{"compound": "reaction Ru(C2H4)Cp(CO)2* → RuCp(CO)2* + C2H4* on Ru(0001)", "method": "harmonic transition-state theory on r2SCAN+rVV10//rev-vdW-DF2", "remark": "the same calculation in rev-vdW-DF2 missed its lab check on barriers; the barrier may be far too high, as the path may not begin at the reactant's lowest pose", "lg(k_fwd/s⁻¹) at 200 °C": 0.3, "lg(k_fwd/s⁻¹) at 300 °C": 2.4, "lg(k_fwd/s⁻¹) at 400 °C": 3.9, "log10(k_rev/s⁻¹) at 300 °C, per site at unit coverages": 0.7}
{"compound": "CH₄* dissociation to CH₃* + H* on C/Mo(321) with 5.4 C atoms/nm²", "system": "lateral cell area: 1.11 nm²", "method": "harmonic transition-state theory on r2SCAN+rVV10//rev-vdW-DF2", "remark": "the same calculation in rev-vdW-DF2 missed its lab check on clean surfaces' barriers; the surface itself rearranges; the layer rearranges into a lower form than its reference; the layer has a lower arrangement that the search missed; counts from the reactant's rearranged layer", "lg(k_fwd/s⁻¹) at 200 °C": 9.6, "lg(k_fwd/s⁻¹) at 300 °C": 10.1, "lg(k_fwd/s⁻¹) at 400 °C": 10.5, "log10(k_rev/s⁻¹) at 300 °C, per site at unit coverages": -2.7}